Calculated properties

According to LC-ωPBE-D3(BJ)/SMD//B3LYP-D4, the reaction CH3C(O)OOH + SiH(NH2)2(SiH3) → CH3COOH + SiH(NH2)2(OSiH3) in aqueous solution (undissociated solutes at 1 mol L⁻¹ in pure water, no explicit solvent molecules) (remark: checked against only a few measurements) has a Gibbs energy of reaction at 25 °C of -536.7 kJ/mol. According to LC-ωPBE-D3(BJ)/SMD//B3LYP-D4, the aqueous reaction H2O + Mo(O)2(OH)(NHMo(O)2(OH)) → Mo(O)2(OH)(NH2) + Mo(O)2(OH)2 (undissociated molecules at 1 mol/L in pure water, no explicit solvent) (remark: checked against only a few measurements) has a Gibbs energy of reaction at 25 °C of -65.4 kJ/mol.